First-principles data

Within r2SCAN on HSE06 geometries, an iridium substitutional on aluminum in α-aluminum oxide [R$\bar{3}$c] (defect charge -3, electron spin 1/2, point symmetry ~C1) (remark: this charge is never the stable one) is found to have a total aluminum spin population of 0.05 electrons, a total iridium spin population of 0.68 electrons and a total oxygen spin population of 0.27 electrons.
Within harmonic transition-state theory on RPBE//rev-vdW-DF2, SiBr$_3$I_ads → SiBr$_3$_ads + I_ads on silicon-terminated Mo$_5$Si$_3$(110) (remark: DFT didn't follow the whole path) is found to have a log10 of the reverse reaction rate per site in s⁻¹ at unit coverages and 300 °C of 1.9 and a log₁₀ of the surface reaction probability per collision from the gas phase at 300 °C of -9.6.
the gas-phase ion-pair formation e⁻ + Si(NMe2) → Si⁻ + NMe2⁺ (rearranged) + e⁻ was studied in PBE0-D3(BJ)//ωB97X-D3(BJ) (remark: not checked against measurements), where its thermochemical threshold at 0 K equals 8.31 eV.
a single Cr adatom at a close-packed step of Au(100) was studied in transition-state theory on RPBE with r2SCAN+rVV10's prefactor (remark: the same calculation in r2SCAN+rVV10 missed its lab check on barriers), where its hop frequency per pathway for crossing the descending step at 25 °C equals 0.11 s⁻¹, its hop frequency per pathway for crossing the descending step at 100 °C equals 61 s⁻¹, its hop frequency per pathway for crossing the descending step at 250 °C equals 79000 s⁻¹ and its hop frequency per pathway for crossing the descending step at 400 °C equals 4.2e+06 s⁻¹.
Interstitial Ni in 2H-MoTe2 [P63/mmc] (in the growth that favours it most, with chemical potentials relative to the elements of -0.07 eV for Ni) was studied in r2SCAN+rVV10 with HSE06 band edges (remark: a lower state may be missing; the defect may not keep this charge in a larger cell; not checked against measurements), where its E$_{form}$ at the VBM (q = +2) equals 0.86 eV.
Within PBEsol on HSE06 geometries, a cobalt substitutional on hafnium in ordered Hf$_{0.5}$Zr$_{0.5}$O$_2$ [Pc] (polar orthorhombic phase, Hf and Zr in alternate (001) planes, charge +1, spin 1, about C1 symmetry, nucleus: Co with 6 O at 1.85 to 1.95 Å, part of the defect and with the most spin) (remark: not checked against measurements; a lower, rearranged state exists; the ground state is unsure; another electronic state than HSE06's) is found to have a cobalt-59 electric quadrupole coupling constant eQV_zz/h of -85.4 MHz.
Within r2SCAN+rVV10//rev-vdW-DF2, ZrBr adsorbed on Si-terminated ZrSi$_2$(021) (axes c < a < b) (remark: the same calculation in rev-vdW-DF2 missed its lab check) is found to have an E$_f$ [reference phases: Zr(s), HBr(g), H$_2$(g)] of -3.04 eV.
One HF molecule in borosilicate glass with four B to 15 Si (modelled as Si30B8O72) (at one cell's lowest site, centred 2.53 Å from the nearest atom of the undisturbed glass, closest contact H to O 1.62 Å) was studied in r2SCAN+rVV10 (remark: not checked against measurements; the glass is a bond-switching model), where its incorporation energy E$_{inc}$ (free-gas reference, negative means bound) equals -0.65 eV and its solution-energy zero-point correction ΔE$_{ZPE}$ equals 0.08 eV.